Calculated properties

crystal & system & functional & remark & most stable defect charge state with the Fermi energy at the amorphous InGa$_{3}$Zn$_{2}$O$_{8}$ valence-band edge [e] & stable defect charge for the Fermi level at the bottom of the conduction band of amorphous InGa$_{3}$Zn$_{2}$O$_{8}$ [e] \\
\hline
V_O with 2 added H near the a-HfO$_{2}$/a-InGa$_{3}$Zn$_{2}$O$_{8}$ interface & in the amorphous InGa$_{3}$Zn$_{2}$O$_{8}$, 6.3 Å away from interface 1 & r2SCAN meta-GGA & one site in one model; shallow levels aren't counted; the passivant doesn't stay bonded at the defect; a nearby site is lower; a lower state of another sort isn't counted; the defect moves or rebonds away from this site; includes a wider rearrangement of the stack & 4 & 2 \\
O-vacancy defect near the interface of an amorphous Al$_{2}$O$_{3}$ film on amorphous InGa$_{3}$Zn$_{2}$O$_{8}$ & layer: amorphous InGa$_{3}$Zn$_{2}$O$_{8}$, distance from interface 2: 6.5 Å, bonded atoms: 1 Ga + 2 In + 1 Zn & HISS & one site in one model; shallow levels aren't counted; a nearby site is lower; a lower state of another sort isn't counted; a lower structure may be missing & 2 & 0.00 \\